DFT-r2SCAN gives scottyite (BaCu2Si2O7) (at 300 K) a phonon frequency below which 50% of the heat is carried for a grain size of 100 nm of 70 cm⁻¹ and a phonon frequency below which 90% of the heat is carried for a grain size of 100 nm of 283 cm⁻¹.
r2SCAN+rVV10 predicts that YPaSe4 (C2/m, no. 12) (at 300 K) has a phonon frequency below which 50% of the heat is carried for a grain size of 100 nm of 50 cm⁻¹ and a phonon frequency below which 90% of the heat is carried for a grain size of 100 nm of 109 cm⁻¹.
r2SCAN+rVV10 predicts that defect chalcopyrite mercury gallium selenide (I-4, no. 82) (at 600 K) has a phonon frequency below which 50% of the heat is carried for a grain size of 100 nm of 30 cm⁻¹ and a phonon frequency below which 90% of the heat is carried for a grain size of 100 nm of 83 cm⁻¹.
DFT-r2SCAN predicts that TiMnNiAl (F-43m, no. 216) (at 300 K) has a phonon frequency below which 50% of the heat is carried for a grain size of 100 nm of 171 cm⁻¹ and a phonon frequency below which 90% of the heat is carried for a grain size of 100 nm of 267 cm⁻¹.
DFT-r2SCAN predicts that Fe6Ga5 (C2/m) (at 600 K) has a phonon frequency below which 50% of the heat is carried for a grain size of 100 nm of 56 cm⁻¹ and a phonon frequency below which 90% of the heat is carried for a grain size of 100 nm of 179 cm⁻¹.
DFT-r2SCAN predicts that ordered BaHf0.5Ti0.5O3 (P4mm, no. 99) (at 600 K) has a phonon frequency below which 50% of the heat is carried for a grain size of 100 nm of 103 cm⁻¹ and a phonon frequency below which 90% of the heat is carried for a grain size of 100 nm of 341 cm⁻¹.
DFT-r2SCAN gives MgIn2HfO6 (R3) (at 600 K) a phonon frequency below which 50% of the heat is carried for a grain size of 100 nm of 67 cm⁻¹ and a phonon frequency below which 90% of the heat is carried for a grain size of 100 nm of 169 cm⁻¹.
DFT-r2SCAN predicts that Yb2CuGe4O12 (P-1, no. 2) (at 300 K) has a phonon frequency below which 50% of the heat is carried for a grain size of 100 nm of 65 cm⁻¹ and a phonon frequency below which 90% of the heat is carried for a grain size of 100 nm of 236 cm⁻¹.
r2SCAN+rVV10 gives Ga2SeS2 (I41md, no. 109) (at 300 K) a phonon frequency below which 50% of the heat is carried for a grain size of 100 nm of 50 cm⁻¹ and a phonon frequency below which 90% of the heat is carried for a grain size of 100 nm of 192 cm⁻¹.
DFT-r2SCAN predicts that Mg2MnSc2S6 (C2/m, no. 12) (at 600 K) has a phonon frequency below which 50% of the heat is carried for a grain size of 100 nm of 70 cm⁻¹ and a phonon frequency below which 90% of the heat is carried for a grain size of 100 nm of 292 cm⁻¹.
DFT-r2SCAN gives Hf2ZrPt4Sb4 (I-42m) (at 300 K) a phonon frequency below which 50% of the heat is carried for a grain size of 100 nm of 56 cm⁻¹ and a phonon frequency below which 90% of the heat is carried for a grain size of 100 nm of 133 cm⁻¹.
DFT-r2SCAN predicts that La2SiO4(CN2) (P21/c, no. 14) (at 300 K) has a phonon frequency below which 50% of the heat is carried for a grain size of 100 nm of 59 cm⁻¹ and a phonon frequency below which 90% of the heat is carried for a grain size of 100 nm of 311 cm⁻¹.
r2SCAN+U predicts that UVO5 (Pbcm) (at 600 K) has a phonon frequency below which 50% of the heat is carried for a grain size of 100 nm of 80 cm⁻¹ and a phonon frequency below which 90% of the heat is carried for a grain size of 100 nm of 361 cm⁻¹.
DFT-r2SCAN predicts that Ba2RhNbO6 (Fm-3m, no. 225) (at 600 K) has a phonon frequency below which 50% of the heat is carried for a grain size of 100 nm of 112 cm⁻¹ and a phonon frequency below which 90% of the heat is carried for a grain size of 100 nm of 331 cm⁻¹.
r2SCAN+rVV10 gives scandium bromide (R-3, no. 148) (at 600 K) a phonon frequency below which 50% of the heat is carried for a grain size of 100 nm of 39 cm⁻¹ and a phonon frequency below which 90% of the heat is carried for a grain size of 100 nm of 114 cm⁻¹.
DFT-r2SCAN gives Ca3RhO6 (R-3) (at 300 K) a phonon frequency below which 50% of the heat is carried for a grain size of 100 nm of 79 cm⁻¹ and a phonon frequency below which 90% of the heat is carried for a grain size of 100 nm of 198 cm⁻¹.